{"compound": "Wulff-shaped particle of cubic (Fm-3m) ZrO2", "system": "bare, from bulk and surface energies alone", "method": "one-shot HSE06 on r2SCAN+rVV10 orbitals and geometries", "remark": "the same calculation in r2SCAN+rVV10 missed its lab check; rests on films that keep their phase only while their symmetry is held; rough under about 2 nm", "equivalent sphere diameter below which it is more stable than the monoclinic (P21/c) phase (at that phase's density) [nm]": 1.6}